Computed values

PdTiF6 in R-3 / r2SCAN / avg. spin mag. moment per Pd (own + induced) 2 μB
C16H14MnN8 in P21/c / r²SCAN+rVV10 / avg. spin mag. moment per Mn (own + induced) 5 μB
cesium molybdenum bromide Cs$_3$MoBr$_7$ in Cm / r²SCAN+U+rVV10 / avg. spin mag. moment per Mo (own + induced) 2 μB
K2FeF6 in C2/m / r²SCAN+U / avg. spin mag. moment per Fe (own + induced) 4 μB
bismuth manganese oxide Bi$_3$MnO$_7$ in Pm / r2SCAN / avg. spin mag. moment per Mn (own + induced) 2.96 μB
lead nickel chromium oxide PbNiCr$_2$O$_8$ in P$\bar{3}$m1 / r²SCAN+U / avg. spin mag. moment per Ni (own + induced) 2 μB
FeSb$_2$F$_8$ in P$\bar{1}$ / r²SCAN+U+rVV10 / avg. spin mag. moment per Fe (own + induced) 4 μB
rhombohedral CrCl$_3$ / r²SCAN+U+rVV10 / avg. spin mag. moment per Cr (own + induced) 3 μB
cesium sodium mercury fluoride Cs$_2$NaHgF$_6$ in Fm$\bar{3}$m / r2SCAN / avg. spin mag. moment per Hg (own + induced) 1 μB
YMnCrO6 in P-31c / r²SCAN+U / avg. spin mag. moment per Mn (own + induced) 3 μB / avg. spin mag. moment per Cr (own + induced) 1 μB
NaTl2MnCl6 in I4/m / r²SCAN+U+rVV10 / avg. spin mag. moment per Mn (own + induced) 4 μB
lithium silver iridium oxide LiAg$_3$Ir$_2$O$_6$ in C2/m / r2SCAN / avg. spin mag. moment per Ir (own + induced) 1 μB
Ta-Cr-Co compound TaCrCo in Imma / r2SCAN / avg. spin mag. moment per Cr (own + induced) 0.81 μB / avg. spin mag. moment per Co (own + induced) 1.24 μB
MnC₆O₆N₂H₆S₂F₆ in P1̄ / r²SCAN+U+rVV10 / avg. spin mag. moment per Mn (own + induced) 5 μB
weberite-type Ag$_2$ZnFeF$_7$ / r²SCAN+U / avg. spin mag. moment per Fe (own + induced) 5 μB
lutetium manganese oxide LuMnO$_3$ in P6$_3$cm / r2SCAN / avg. spin mag. moment per Mn (own + induced) 3.85 μB